First-principles data

| crystal | symmetry | theory | result |
|---|---|---|---|
| Mg2Ag3Zn4 | C2/m | DFT (r2SCAN) | silver 4d occupation number per atom 9.9; occupied Ag 4d band center relative to the Fermi level -5.63 eV; zinc 3d occupation number per atom 10; occupied Zn 3d band center relative to the Fermi level -7.87 eV |
| C22H22I8N4S4 | P-1 | r²SCAN+rVV10 | sulfur 3p occupation number per atom 3.8; centre of gravity of the occupied S 3p states with respect to the top of the valence band -3.12 eV; iodine 5p occupation number per atom 5.2; centre of gravity of the occupied I 5p states with respect to the top of the valence band -1.38 eV |
| monoclinic RbKPuCl₆ | Cc | r²SCAN+U | rubidium 4p occupation number per atom 6.0; centre of gravity of the occupied Rb 4p states with respect to the top of the valence band -8.69 eV; potassium 3p occupation number per atom 6.0; centre of gravity of the occupied K 3p states with respect to the top of the valence band -11.78 eV; plutonium 6d occupation number per atom 2.3; plutonium 5f occupation number per atom 4.8 |
| orthorhombic HfNiAs | Pnma | DFT (r2SCAN) | arsenic 4p occupation number per atom 3.8; occupied As 4p band center relative to the Fermi level -5.23 eV |